DFT results

According to PBEsol, Nb4C3Si (P6_3/mmc, hexagonal) (-3% strain applied along the [0001] axis) has a σ_uniaxial (tensile > 0) of -7.576 GPa. At the PBE level, ordered Mg0.75Zn0.25O (R-3m, rhombohedral) (-0.5% strain applied along the [0001] axis) (remark: doubtful) shows a σ_uniaxial (tensile > 0) of -1.135 GPa. At the PBEsol level, ScInN2 (R-3m) (+4.5% uniaxial strain along [1-100]) shows a σ_uniaxial (tensile > 0) of 12.51 GPa. According to PBEsol, copper gallium diselenide (P4/mmm, tetragonal) (+3% strain applied along the [001] axis) (remark: doubtful) has a σ_uniaxial (tensile > 0) of 3.745 GPa. According to PBEsol, BaCuF4 (Cmc2_1, orthorhombic) (+1% strain applied along the [100] axis) (remark: doubtful) has a σ_uniaxial (tensile > 0) of 0.481 GPa. According to PBE+D3, Bi2Se (P-3m1) (+2.4% uniaxial strain along [11-20]) has a σ_uniaxial (tensile > 0) of 0.763 GPa. At the PBEsol level, Ag5AuIn2 (C222, orthorhombic) (+0.8% strain applied along the [010] axis) shows a σ_uniaxial (tensile > 0) of 0.461 GPa. At the EAM (force field) level, Co2PtPd (Cmmm, orthorhombic) (+2% uniaxial deformation along [001], cell otherwise fixed) shows a σ_uniaxial (tensile > 0) of 6.292 GPa. According to PBE, ordered Mg0.25Cd0.75O (P3m1, trigonal) (+1% strain applied along the [0001] axis) has a σ_uniaxial (tensile > 0) of 0.853 GPa. At the PBEsol level, ordered Ge0.2Si0.8C (I-4m2, tetragonal) (+2.4% uniaxial deformation along [110], cell otherwise fixed) shows a σ_uniaxial (tensile > 0) of 8.954 GPa. According to rev-vdW-DF2, ordered GeTe0.5Se0.5 (Pmc2_1, orthorhombic) (-1.2% strain applied along the [100] axis) has a σ_uniaxial (tensile > 0) of -0.514 GPa. According to rVV10, WRe3O12 (Pmm2, orthorhombic) (+1.6% uniaxial deformation along [100], cell otherwise fixed) has a σ_uniaxial (tensile > 0) of 4.146 GPa. According to PBEsol, Ge3Si3N8 (R-3m) (+3.6% uniaxial strain along [1-100]) has a σ_uniaxial (tensile > 0) of 17.43 GPa. At the PBEsol level, NiCu4 (R-3m, rhombohedral) (+2.4% strain applied along the [0001] axis) (remark: doubtful) shows a σ_uniaxial (tensile > 0) of 6.158 GPa. According to PBE, Co4AgCu3 (I4/mmm, tetragonal) (+1.6% strain applied along the [001] axis) (remark: doubtful) has a σ_uniaxial (tensile > 0) of 2.179 GPa. According to PBE+D3(BJ), CuGaBr4 (C2/m, monoclinic) (+1% uniaxial deformation along [010], cell otherwise fixed) (remark: doubtful) has a σ_uniaxial (tensile > 0) of 0.451 GPa.